DFT results

We ran r2SCAN meta-GGA on Cs4Fe2O5 (space group C2/c) and found that its mean field temperature is 741 K and its Curie Weiss temperature is -761 K.
We ran r²SCAN with spin–orbit coupling on HfV₂Se₆ (space group C2/m) and found that its orbital moments (spins along [0.40 0 1], Hf) is -0.007 μB and its orbital moments (spins along [0.40 0 1], V) is -0.021 μB.
When La₂IrAuZn₄ (space group Amm2) is calculated with r2SCAN meta-GGA, the quadrupole coupling size (Au) is 383 MHz and the highest NQR line (Au) is 192 MHz.
We ran HSE06 with spin–orbit coupling on electrons in the conduction band of Ba₂MgF₆ (space group I4/mmm) and found that its Seebeck coefficient at 300 K (doping 1e+18 per cm³) is -442 μV/K, its Seebeck coefficient at 300 K (doping 1e+19 per cm³) is -249 μV/K, its Seebeck coefficient at 300 K (doping 1e+20 per cm³) is -92 μV/K and its Seebeck coefficient at 300 K (doping 1e+21 per cm³) is -31 μV/K.